Calculated properties

Calculations on Y3CoAg2 (space group P4/mmm) with PBEsol yield a transverse speed of sound in a polycrystal of 2.127 km/s and an elastic Debye temperature of 256.3 K. Calculations on EuSrTi2O6 (space group I-42m) (+1.5% biaxial strain in the (001) plane, other dimensions held) with MACE-MPA-0 (machine-learned potential) yield an energy relative to the unstrained cell of 6.422 meV/atom and a mean in-plane stress, positive in tension of 5.425 GPa. With PBEsol, we obtain for wurtzite InN (space group P63mc) (+1.12% shear strain between [1-100] and [11-20]) an energy relative to the unstrained cell of 0.323 meV/atom and a shear stress of 0.585 GPa. With HSEsol, we obtain for BiNi2GaO6 (space group R3) (biaxially strained by -2.4% in the (11-20) plane) (remark: doubtful: the cell isn't fully relaxed) a calculated band gap of 1.06 eV. Calculations on HfSiO4 (hafnium silicate) (space group P-4m2) with MS2 yield an electron effective mass of 0.34 m_e. With MACE-MPA-0 (machine-learned potential), we obtain for ordered CuCNTe0.5Se0.5 (space group P3m1) a volume of 21.8 Å³/atom. With r²SCAN, we obtain for YWN3 (space group C2/m) an electron effective mass of 0.46 m_e. Calculations on Mg7Se5Te2 (space group R3m) with MACE-MPA-0 (machine-learned potential) yield a shear modulus (Hill average) of 16.40 GPa, a Young's modulus (Hill average) of 43.98 GPa, an elastic constant C11 of 71.50 GPa, an elastic constant C12 of 33.52 GPa, an elastic constant C13 of 30.77 GPa and an elastic constant C33 of 80.89 GPa. Calculations on TiIrO4 (space group Cmmm) with r²SCAN yield a density of 7.941 g/cm³ and a mean distance to the nearest neighbour of 1.972 Å. With r²SCAN+D3(BJ), we obtain for C20H14F4O4 (space group P-1) (at 1 GPa) (remark: doubtful: two programs disagree under rVV10) a lattice constant a of 3.818 Å, a lattice constant b of 9.936 Å and a change in volume of -7.041 %. With r²SCAN, we obtain for Y2MnS4 (space group Cmc21) (spins ferromagnetic) a magnetic moment of 0.71 μB/atom. Calculations on Pu4SeS3 (space group Pm-3m) (+0.8% biaxial strain in the (001) plane) with PBEsol (remark: doubtful) yield an energy relative to the unstrained cell of 1.957 meV/atom. Calculations on Ti2Pt2In (space group P4/mbm) with r²SCAN yield a calculated band gap of 0.00 eV. Calculations on MgZrGa6 (space group Cm) with r²SCAN+D3(BJ)-ATM yield a calculated band gap of 0.00 eV. With EAM (force field), we obtain for FeCo3Ni2 (space group Amm2) a volume of 11.1 Å³/atom. Calculations on FeCo2Ga3 (space group P4/mmm) (biaxially strained by +1% in the (001) plane) with SevenNet-0 (machine-learned potential) yield a volume of 12.2 Å³/atom. With r²SCAN, we obtain for La2Sn2O5Se2 (space group I4/mmm) a volume of 18.6 Å³/atom. Calculations on Pb2MnO3 (space group P-3m1) with r²SCAN yield a volume of 14.7 Å³/atom. With BEEF-vdW, we obtain for Li2Ba2AsBi (space group Amm2) (remark: doubtful: it includes the strain energy of another functional's geometry) a formation energy of -0.90 eV/atom. Calculations on LiAg2TaSe4 (space group I-4) ([100] axis strained uniaxially by -3%) with PET-OMat-S+D3(BJ) (machine-learned potential) yield an energy relative to the unstrained cell of 1.379 meV/atom and a uniaxial stress, positive in tension of -0.582 GPa. With PBEsol, we obtain for Cr3Si-type V3Ni ([111] axis strained uniaxially by -2%) a volume of 12.2 Å³/atom. Calculations on ordered Li0.5Na0.5AlSe2 (space group I-42m) (at the lattice parameters of LiAgAl2Se4) with HSE06 yield a calculated band gap of 3.04 eV. With PBEsol, we obtain for In5Ga2PSb6 (space group R3m) (biaxially strained by +1% in the (0001) plane) a calculated band gap of 0.00 eV. Calculations on TaSi (space group Cmmm) with LAK yield a formation energy of -0.16 eV/atom.